DFT results

| Crystal | Space group | Case | Theory | Result |
|---|---|---|---|---|
| BeCdHgS3(11-20) | P3m1 | 5.8 Å thick | HSE06 | mean distance to the nearest neighbour 2.263 Å; distance between the film's outermost nuclei 4.459 Å; shortest distance between two atoms 2.020 Å |
| Hg2U(11-20) | P6/mmm | 10.1 Å thick | PBEsol | mean distance to the nearest neighbour 2.917 Å; distance between the film's outermost nuclei 7.935 Å; shortest distance between two atoms 2.852 Å |
| antifluorite CMg2(110) | - | 15.3 Å thick | r²SCAN | mean distance to the nearest neighbour 2.302 Å; distance between the film's outermost nuclei 13.46 Å; shortest distance between two atoms 2.227 Å |
| Zr2Sn | - | (100) film, about 8 Å thick, with Al for the outermost Sn | PBEsol | mean distance to the nearest neighbour 2.859 Å; height between the outermost atoms 6.204 Å; distance from a replaced site to the nearest atom of the rest of the film 2.831 Å |
| ordered Cd0.2Hg0.4Zn0.4Se(010) | Imm2 | 6.3 Å thick | HSE06 | mean distance to the nearest neighbour 2.527 Å; distance between the film's outermost nuclei 4.676 Å; shortest distance between two atoms 2.432 Å |
| Al3Ru6TaTi2(10-10) | P-3m1 | 11.1 Å thick | r²SCAN | mean distance to the nearest neighbour 2.547 Å; distance between the film's outermost nuclei 9.811 Å; shortest distance between two atoms 2.391 Å |
| MgScZr2 | - | slab cut parallel to the (110) plane, ca. 9 Å thick, outermost magnesium exchanged for zinc | PBEsol | mean distance to the nearest neighbour 2.935 Å; height between the outermost atoms 6.711 Å; distance from a replaced site to the nearest atom of the rest of the film 2.853 Å |
| BaO2Zn(010) | Pna2_1 | 7.3 Å thick | HSE06 | mean distance to the nearest neighbour 2.054 Å; distance between the film's outermost nuclei 5.987 Å; shortest distance between two atoms 1.852 Å |
| NbRh(001) | Pmma | 9.6 Å thick | PBEsol | mean distance to the nearest neighbour 2.689 Å; distance between the film's outermost nuclei 8.672 Å; shortest distance between two atoms 2.650 Å |
| Ca2PdAu | P21/m | (010) surface, 4.5 Å film | r²SCAN | mean distance to the nearest neighbour 2.810 Å; distance between the film's outermost nuclei 2.370 Å; shortest distance between two atoms 2.780 Å |
| CuIrS2 | P2/m | (100) surface, 11.8 Å film | HSE06 | mean distance to the nearest neighbour 2.317 Å; distance between the film's outermost nuclei 10.97 Å; shortest distance between two atoms 2.195 Å |
| BaRh2Zn(11-20) | R-3m | 8.8 Å thick | r²SCAN | mean distance to the nearest neighbour 2.616 Å; distance between the film's outermost nuclei 6.998 Å; shortest distance between two atoms 2.486 Å |
| Au2GaSrZn(100) | I-4m2 | 12.9 Å thick | r²SCAN | mean distance to the nearest neighbour 2.734 Å; distance between the film's outermost nuclei 10.94 Å; shortest distance between two atoms 2.580 Å |
| ordered MgIn0.8Al0.2(110) | P4/mmm | 9.0 Å thick | r²SCAN | mean distance to the nearest neighbour 3.029 Å; distance between the film's outermost nuclei 7.303 Å; shortest distance between two atoms 2.815 Å |
| Ta3Te4(0001) | P6_3/m | 3.6 Å thick | r²SCAN | mean distance to the nearest neighbour 2.733 Å; distance between the film's outermost nuclei 5.062 Å; shortest distance between two atoms 2.729 Å |
| Ba3Cu2Pd2(010) | C2/m | 8.7 Å thick | r²SCAN | mean distance to the nearest neighbour 2.770 Å; distance between the film's outermost nuclei 7.118 Å; shortest distance between two atoms 2.404 Å |
| Ni3Si4(001) | C2/m | 4.5 Å thick | r²SCAN | mean distance to the nearest neighbour 2.261 Å; distance between the film's outermost nuclei 2.796 Å; shortest distance between two atoms 2.243 Å |
| Au3BaSi(11-20) | R3m | 10.1 Å thick | r²SCAN | mean distance to the nearest neighbour 2.599 Å |
| ScPt2Si | Cmcm | (010) surface, 4.9 Å film | r²SCAN | mean distance to the nearest neighbour 2.476 Å; distance between the film's outermost nuclei 3.127 Å; shortest distance between two atoms 2.369 Å |
| ordered Cd0.5Hg0.5O(11-20) | R-3m | 7.0 Å thick | HSE06 | mean distance to the nearest neighbour 2.036 Å; distance between the film's outermost nuclei 5.442 Å; shortest distance between two atoms 1.973 Å |
| In2LaMgZn(100) | I-4m2 | 4.5 Å thick | r²SCAN | mean distance to the nearest neighbour 2.846 Å; distance between the film's outermost nuclei 3.503 Å; shortest distance between two atoms 2.696 Å |
| Ba5MgSr4(110) | P4/mmm | 9.2 Å thick | r²SCAN | mean distance to the nearest neighbour 4.156 Å; distance between the film's outermost nuclei 6.608 Å; shortest distance between two atoms 3.635 Å |
| Ca3PdIn3Sn2 | P-62m | (10-10) surface, 13.1 Å film | r²SCAN | mean distance to the nearest neighbour 2.961 Å; distance between the film's outermost nuclei 11.67 Å; shortest distance between two atoms 2.852 Å |
| NbNi3 | - | slab cut parallel to the (0001) plane, ca. 13 Å thick, outermost niobium exchanged for tantalum | PBEsol | mean distance to the nearest neighbour 2.508 Å; height between the outermost atoms 10.58 Å; distance from a replaced site to the nearest atom of the rest of the film 2.539 Å |